DFT results

near-interfacial oxygen vacancy in the Al₂O₃/Al₀.₂₅Ga₀.₇₅N(0001) system, interface 1: amorphous Al₂O₃ on the (0001) Ga-terminated face of Al₀.₂₅Ga₀.₇₅N, site 1.1 Å into the Al₂O₃, bonded to 2 Al + 1 Ga by HISS (remark: one site in one model; a metastable level in HSE06; a lower structure may be missing; the same calculation in HSE06 missed its lab check) → thermodynamic charge-state transition energy (+2/+1) from the valence band top of Al₀.₂₅Ga₀.₇₅N 3.14 eV
N vacancy near the interface of Si₃N₄ on polar Al₀.₂₅Ga₀.₇₅N surfaces, N-face (0001̄) Al₀.₂₅Ga₀.₇₅N/a-Si₃N₄ interface 2, site 2.3 Å into the Si₃N₄, bonded to 3 Si by TASK (remark: one site in one model; one charge is only metastable; the glass itself may hold the carrier; the defect moves or rebonds away from this site; includes a wider rearrangement of the stack; a lower state of another sort isn't counted; not converged with the cell's size; the same calculation in HSE06 missed its lab check) → thermodynamic charge-state transition energy (+3/+2) from the valence band top of Al₀.₂₅Ga₀.₇₅N 3.78 eV